First-principles data

formula & case & theory & remark & initial-state O 1s binding-energy shift (relative to its element's mean in the defect-free film) [eV] & initial-state O 1s binding-energy shift (relative to the same atom without the defect) [eV] \\
\hline
amorphous In-Ga-O with In:Ga = 1:2 & O atom (bonded to 3 Ga; 3.12 Å from the defect) at an O vacancy with one H 3.4 Å away (charge +1; as H on metal; the missing O was bonded to 1 In and 3 Ga; the metals nearest to the vacant site are Ga at 1.8 Å, Ga at 2.0 Å, Ga at 2.2 Å, In at 2.7 Å and Ga at 3.3 Å) & r2SCAN meta-GGA & not checked against measurements; a learned potential made the glass; without the cell's charged background, about 0.2 eV higher per unit of positive charge; with the core hole its sign may differ & 0.17 & 0.43 \\
amorphous In-Ga-O with In:Ga = 1:5 & O atom (of a hydroxyl; neighbours Ga at 1.84 Å (which has 4 O), Ga at 1.95 Å (4 O); H at 1.002 Å; 1.0 Å from the defect) at an O vacancy holding two H (charge +2; as one H on metal and a hydroxyl; the missing O was bonded to 3 Ga; nearest metals Ga at 1.8 Å, Ga at 2.1 Å, Ga at 2.1 Å, Ga at 3.1 Å and Ga at 3.6 Å) & r2SCAN meta-GGA & not checked against measurements; a learned potential made the glass; without the cell's charged background, about 0.2 eV higher per unit of positive charge; with the core hole its sign may differ & 1.00 & 1.54 \\
amorphous InGaZnO_x (In/Ga/Zn molar ratio 1/2/1) & O atom (bonded to 4 In; 2.85 Å from the defect) at an O vacancy holding one H (charge -1; as H on metal; the missing O was bonded to 2 In, 1 Ga and 1 Zn; nearest metals Zn at 1.9 Å, In at 2.3 Å, In at 2.3 Å, Ga at 2.5 Å and In at 3.4 Å) & r2SCAN meta-GGA & not checked against measurements; a learned potential made the glass; it may ionize in a larger cell; metals trap two of the electrons, and in HSE06 such forms are almost never as stable as charge +1; without the cell's charged background, about 0.2 eV higher per unit of positive charge; with the core hole its sign may differ & 0.11 & 0.10 \\
amorphous InGaZnO_x (In/Ga/Zn molar ratio 1/1/2) & O atom (bonded to 1 In, 1 Ga and 2 Zn; 2.74 Å from the defect) at an O vacancy holding two H (charge 0; as two H on metals; the missing O was bonded to 2 In and 2 Zn; nearest metals Zn at 1.8 Å, In at 2.2 Å, In at 2.4 Å, Zn at 2.6 Å and Ga at 3.3 Å) & r2SCAN meta-GGA & not checked against measurements; a learned potential made the glass; with the core hole its sign may differ & 0.45 & 0.21 \\
amorphous In-Zn-O with In:Zn = 1:1 & O atom (bonded to 3 In and 1 Zn; 2.90 Å from the defect) at an O vacancy (charge +2; the missing O was bonded to 2 In and 2 Zn; nearest metals Zn at 2.1 Å, In at 2.3 Å, Zn at 2.5 Å, In at 3.0 Å and In at 3.6 Å) & r2SCAN meta-GGA & not checked against measurements; a learned potential made the glass; includes a lasting rearrangement of the glass; without the cell's charged background, about 0.2 eV higher per unit of positive charge; with the core hole its sign may differ & 0.13 & 0.15 \\
amorphous Ga-Zn-O with Ga:Zn = 1:2 & O atom (bonded to 2 Ga and 1 Zn; 3.84 Å from the defect) at interstitial H (charge +1; as a hydroxyl; nearest metals Zn at 2.3 Å, Zn at 2.4 Å, Ga at 2.5 Å, Zn at 2.8 Å and Zn at 3.0 Å) & r2SCAN meta-GGA & not checked against measurements; a learned potential made the glass; without the cell's charged background, about 0.2 eV higher per unit of positive charge; with the core hole its sign may differ & 0.20 & -0.06 \\
low-density amorphous structure of InGaZnO4 at 5.53 grams per cubic centimetre & O atom (bonded to 2 Ga and 1 Zn; to 1 In, 2 Ga and 1 Zn without the defect; 3.92 Å from the defect) at an O vacancy with one H 2.7 Å away (charge -1; as H on metal; the missing O was bonded to 2 In and 1 Zn; the metals nearest to the vacant site are Zn at 1.7 Å, In at 1.7 Å, In at 2.3 Å, Zn at 3.2 Å and In at 3.3 Å) & r2SCAN meta-GGA & not checked against measurements; a learned potential made the glass; metals trap two of the electrons, and in HSE06 such forms are almost never as stable as charge +1; without the cell's charged background, about 0.2 eV higher per unit of positive charge; with the core hole its sign may differ & 0.54 & -0.11 \\
amorphous In-Ga-Zn oxide (In:Ga:Zn = 10:1:1) & O atom (bonded to 3 In; 3.05 Å from the defect) at an O vacancy (charge 0; the missing O was bonded to 3 In and 1 Ga; nearest metals Ga at 1.7 Å, In at 1.9 Å, In at 2.4 Å, In at 2.9 Å and In at 3.5 Å) & r2SCAN meta-GGA & not checked against measurements; a learned potential made the glass; with the core hole its sign may differ & 0.15 & 0.07 \\